Simulation summary

gas-phase dissociative ionization e⁻ + Ti(OMe) → Ti⁺ + OCH3 + 2 e⁻ | r2SCAN-D4//ωB97X-D3(BJ) (remark: not checked against measurements; a ground state's spin is unsure) | thermochemical threshold at 0 K: 10.64 eV
dissociation of SiI$_2$N(C(CH$_3$)(NCH$_3$))(CH$_3$)* into Me-amd* and SiI$_2$* on the Ni-terminated δ-Ni$_2$Si(100) surface (axes b < a < c), Me-amd: N,N'-dimethylacetamidinate | harmonic transition-state theory on rev-vdW-DF2 (remark: this method missed its lab check on barriers; the barrier may be too low, as DFT didn't follow the whole path) | log10 of the forward rate constant in s⁻¹ at 200 °C: 11.1 | log10 of the forward rate constant in s⁻¹ at 300 °C: 11.4 | log10 of the forward rate constant in s⁻¹ at 400 °C: 11.7
NiAl(110) + 17.3 N/nm² (adsorbed on the bare surface), reaction 1/2 N2(g) → N(surface), periodic surface cell, 0.92 nm² in area | r2SCAN+rVV10 (remark: this method missed its lab check; a rebuilt layer, which a real surface needn't reach) | average reaction energy from zero to this coverage: -0.59 eV | average reaction energy from 13.0 per nm² to this coverage: -0.42 eV
tetragonal HfO$_2$ in P42/nmc with Al at 12.5% and Ce at 6.25% of the cation sites and O vacancies at 3.12% of the O sites for charge neutrality, unstressed, disorder represented by a single Hf$_{26}$Al$_4$Ce$_2$O$_{62}$ quasirandom cell | DFT (PBEsol) (remark: not checked against measurements; the tetragonal cell is distorted, and is tetragonal only on average) | smallest pseudocubic lattice constant: 5.048 Å | middle pseudocubic lattice parameter: 5.065 Å | largest pseudocubic lattice parameter: 5.185 Å
monoclinic (P21/c) Hf0.5Zr0.5O2 with Mg on 3.12% of the cation sites and compensating vacancies on 1.56% of the O sites, clamped to the polar phase's (001) plane at -1% biaxial strain, in its own lowest orientation, one quasi-random Zr16Hf15MgO63 cell | DFT-LDA (remark: not checked against measurements) | mean static dielectric constant at fixed strain: 17.6 | static ε^S$_{33}$ in the film frame, long axis along the normal and twofold axis in the plane: 15.0 | mean electronic dielectric constant: 5.09 | smallest principal component of the clamped static dielectric tensor: 14.7 | middle eigenvalue of the static dielectric tensor at fixed strain: 18.6 | largest principal low-frequency dielectric constant, clamped (fixed strain): 19.6
clean Co(0001) surface, bis(ethylcyclopentadienyl)ruthenium adsorbed on a full inhibitor layer of aniline (bound by aniline → C6H6N* + ½ H2; 2.0 per nm²), less one molecule per cell,, 1.47 nm² of surface per supercell | transition-state theory on optB88-vdW//r2SCAN+rVV10 (remark: not checked against measurements; with estimated vibrations) | Arrhenius E$_a$ for molecular desorption at 250 °C: 1.07 eV | lg(k$_{des}$/s⁻¹), molecular desorption, T = 150 °C: 5.4 | lg(k$_{des}$/s⁻¹), molecular desorption, T = 250 °C: 7.9 | lg(k$_{des}$/s⁻¹), molecular desorption, T = 350 °C: 9.5
adsorbed Rh monomer at a type-B step (triangular microfacet) on Ru(0001) | DFT (PBEsol) (remark: the same calculation in r2SCAN+rVV10 missed its lab check on barriers) | upper-terrace surface diffusion activation energy, hop mechanism: 0.486 eV | barrier to adatom hopping along the ascending step edge, on the lower terrace side: 0.585 eV | energy barrier for an adatom at the upper step edge to hop down to the lower terrace: 0.514 eV | ES barrier for descent by hopping, E$_{saddle}$(step) − E$_{saddle}$(terrace): 0.204 eV | energy barrier for an adatom at the upper step edge to descend by exchange with a step-edge atom: 0.785 eV | E$_{ES}$ (exchange), descent saddle relative to terrace saddle: 0.475 eV
P-doped silica glass (PSG, atomic P/Si = 1/8, Si$_{32}$P$_4$O$_{74}$ supercell), one HCl molecule | transition-state theory on r2SCAN on r2SCAN+rVV10 geometries (remark: not checked against measurements; the glass is a bond-switching model; may hold only below about 10^5 Pa; for the intact gas, which may also react with the glass; uncertain by an order of magnitude or more; a real film may be far more permeable; in some cells a lower path may be missing) | log10 of the permeation coefficient in mol/(m·s·Pa) (low-pressure limit, 25 °C, median of 5 cells): -39.4
Σ31 (651)[-111] symmetric tilt grain boundary in diamond-cubic Si | DFT (r2SCAN) (remark: from thin grains and few k-points, so it can be tenths of an eV off; may depend on the cell's size) | E$_{HO}$ − E$_{VBM}$(bulk): -0.04 eV | energy of the lowest empty state relative to the bulk conduction-band edge: 0.18 eV
clean W(110) surface, full inhibitor layer of tris(dimethylamino)(methyl)silane (bound by SiMe(NMe2)3 → SiC5H15N2* + C2H6N*), inhibitor coverage 1.3 nm⁻² (molecules), 1.48 nm² cell | r2SCAN+rVV10 | maximum gap diameter in the layer after loss of its most weakly bound molecule: 6.8 Å | projected vdW area of the molecules per unit surface area, overlaps counted once: 0.91 | maximum pinhole diameter: 1.6 Å | average layer height above the surface, taken at the molecules' uppermost atoms: 4.7 Å
reaction Zr(N(CH3)2)2* + H* → Zr(N(CH3)2)* + HN(CH3)2* on Si-terminated ZrSi2(021) (axes c < a < b) | harmonic transition-state theory on r2SCAN+rVV10//rev-vdW-DF2 (remark: the same calculation in rev-vdW-DF2 missed its lab check on barriers; the saddle is only one stage's, and another may be higher; DFT didn't follow the whole path) | common logarithm of the rate constant of the forward reaction in s⁻¹ per site, at 200 °C and unit coverages: 0.8 | common logarithm of the rate constant of the forward reaction in s⁻¹ per site, at 300 °C and unit coverages: 3.0 | common logarithm of the rate constant of the forward reaction in s⁻¹ per site, at 400 °C and unit coverages: 4.6 | log10 of the site-normalized backward rate constant in s⁻¹ at unit coverages, 300 °C: 8.0
the gas-phase reaction AlMe2(NHMe) → AlHMe2 + HN=CH2 | transition-state theory on ωB97M-V//PBE0-D3(BJ) (remark: not checked against measurements; the saddle lies below the separated products) | base-10 logarithm of the high-pressure limiting rate constant (in s⁻¹) at 200 °C: -6.1 | base-10 logarithm of the high-pressure limiting rate constant (in s⁻¹) at 300 °C: -2.8 | base-10 logarithm of the high-pressure limiting rate constant (in s⁻¹) at 400 °C: -0.4
a-InGaZnO (In:Ga:Zn = 3:1:2), Ga atom (neighbours O at 1.83, 1.86, 1.90 and 1.91 Å; nearest metal In at 3.23 Å), melt-quench model no. 5, without defects | DFT (r2SCAN) (remark: not checked against measurements; a learned potential made the glass) | Ga 1s BE shift (initial state only) vs. mean Ga BE of the defect-free film: -0.07 eV
dehydrated amorphous SiO$_2$ with strained, exposed Si sites and 1.4 free OH/nm², N atom (in C6H18MoN3; bonded to 2 C and Mo; one of 3 alike) of reacted Mo(NMe2)4 (split into C6H18MoN3 (on O) and C2H6N (on Si)), at a coverage of 0.69/nm² | HSE06 ΔSCF on r2SCAN+rVV10 geometries (remark: its lab check passed, but had no case like this; one small patch, and a learned potential made the glass; the surface is metastable, as it has a lower form; other products may be lower) | BE(N 1s) relative to E$_{vac}$ of the surface prior to adsorption (single-line experimental calibration): 403.23 eV
the reaction Rh(CH2CHCH2)3* → Rh(CH2CHCH2)2* + CH2CHCH2* on Si-terminated MnP-type RhSi(011) (axes b < a < c) | optB88-vdW//rev-vdW-DF2 (remark: this method puts whole depositions too far uphill) | surface reaction energy ΔE, each adsorbate in its own cell: -2.18 eV
a-In-Ga-O (In:Ga = 2:1) containing an O_i defect, site with a peroxide configuration at q = 0, O–Ga = 1.98 Å and O–In = 2.26 Å on one O, O–In = 2.22 and 2.24 Å on the other | DFT (r2SCAN) (remark: a learned potential made the glass; not checked against measurements, and a related check on crystals missed; a single hole may be bound too weakly; one site in one model) | E$_{CBM}$ - E(0/−): 0.31 eV | E$_{CBM}$ - E(−/2−): 0.87 eV | E(0/−) - E$_{VBM}$: 1.07 eV | E(−/2−) - E$_{VBM}$: 0.51 eV
coherent epitaxial Nb film on Al(100), 3 ML | r2SCAN+rVV10 | WF: 4.58 eV | shortest bond from the contact layer to a substrate Al atom: 2.85 Å | size of the outermost atomic layer's Hirshfeld spin moment, per atom: 0.00 Bohr magnetons | surface-layer d-band centre with respect to the Fermi level: 0.83 eV
gaseous MoO(OH)2Br2 | ωB97X-D3(BJ) | permanent electric dipole moment (μ): 1.82 D
adsorbate layer of CHC on Al$_3$Ta(110) with Al termination, slab area 1.4 × 10⁻¹⁴ cm² per cell | r2SCAN+rVV10//rev-vdW-DF2 (remark: not checked against measurements) | average formation energy per adsorbate with respect to CH$_4$ and H$_2$ gases, 0.7 adsorbates/nm²: 3.60 eV
diamond (C), Al at an interstitial site, +2 charge state with 1 unpaired e⁻, excluding scattering by free carriers | HSE06 (partly with r2SCAN force constants) + T-matrix and Boltzmann transport (remark: the same calculation in r2SCAN missed its lab check on dopants that give free carriers; leaves out scattering by the defect's spin or reorientation; from a small supercell, whose images affect the defect strongly) | κ$_{lat}$(300 K) at a defect concentration of 1×10¹⁷ cm⁻³: 2590 W m⁻¹ K⁻¹ | phonon heat conductivity for 1 × 10¹⁸ defects per cubic centimetre at 300 K: 2410 W m⁻¹ K⁻¹ | phonon thermal conductivity at 300 K and a defect density of 1 × 10¹⁹ cm⁻³: 1580 W m⁻¹ K⁻¹ | lattice contribution to the thermal conductivity at 300 K with 1 × 10²⁰ defects per cm³: 662 W m⁻¹ K⁻¹
HfO$_2$ (amorphous), one H2 molecule, at the transition state in the bottleneck of one simulation cell, within a ring of 4 Hf and 4 O, centered 1.61 Å from the nearest atom of the unperturbed glass, shortest contact H···O 1.82 Å | r2SCAN+rVV10 (remark: a learned potential made the glass; for the intact gas, which may also react with the glass) | atoms-in-molecules (AIM) net molecular charge: -0.01 e | guest molecule bond length: 0.755 Å | maximum atomic displacement of the glass: 0.45 Å | host strain energy: 0.76 eV
an extra Cl atom in amorphous Ti42Si8N50, in one cell, at the most stable site, with nearby atoms Ti 2.45, Ti 2.47, Ti 2.49, N 2.73, N 2.75, N 2.77, Ti 3.01 Å away | DFT (r2SCAN) (remark: a most stable site has a host atom moved to another place, and a lower one may have been missed; a learned potential made the glass) | lowest of the three normal-mode frequencies of chlorine in a rigid host: 211 cm⁻¹ | rigid-host ν$_{vib}$(Cl) for the middle of the three modes: 261 cm⁻¹ | highest of the three normal-mode frequencies of chlorine in a rigid host: 320 cm⁻¹
Hf$_2$Hg (space group I4/mmm), r2SCAN lattice parameters and atomic positions | r2SCAN + SOC (remark: the lattice has imaginary phonons at 295 K in one or more functionals) | G/A (ballistic) across (001): 0.358 ×10¹⁵ S/m² | G/A (ballistic) across (100): 0.538 ×10¹⁵ S/m² | G/A (ballistic) across (110): 0.576 ×10¹⁵ S/m² | G/A (ballistic) across (101): 0.526 ×10¹⁵ S/m² | G/A (ballistic) across (111): 0.568 ×10¹⁵ S/m²
gas-phase dissociative ionization e⁻ + Hdmamp → dmamp⁺ (rearranged) + H + 2 e⁻, parent molecule: 1-dimethylamino-2-methyl-2-propanol, dmamp: 1-dimethylamino-2-methyl-2-propoxyl radical | B2GP-PLYP-D3(BJ)//ωB97X-D3(BJ) (remark: this method's mean absolute error is over its lab check's limit) | thermochemical threshold at 0 K: 9.00 eV